## surface-bound CH$_{3}$NCCH$_{2}$ on silicon-terminated NiSi$_{2}$(111)
r2SCAN+rVV10//rev-vdW-DF2 results
remark: the same calculation in rev-vdW-DF2 missed its lab check on binding energies
harmonic Gibbs free energy of adsorption at 10 Pa and 200 °C: -0.90 eV
harmonic Gibbs free energy of adsorption at 10 Pa and 300 °C: -0.60 eV
harmonic Gibbs free energy of adsorption at 10 Pa and 400 °C: -0.31 eV

## H loss from cyclo[CH$_{2}$CH$_{2}$CH$_{2}$CH$_{2}$CH$_{2}$]* to the surface, giving cyclo[CH$_{2}$CH$_{2}$CH$_{2}$CH$_{2}$CH]* + H*, on Mo(110)
optB88-vdW//rev-vdW-DF2 results
remark: not checked against measurements
Δ$_{r}$E for separately adsorbed species: -0.52 eV